Q: What does r2SCAN give for F solute atom in the Σ9 (221)/[11̄0] symmetric tilt GB of face-centred cubic Ir (area per solute atom of 0.89 nm²) (remark: not checked against measurements)?
A: The solute energy at the fracture surface, left in place after cleavage, relative to substitutional solution in bulk Ir (negative = segregates) is -3.73 eV.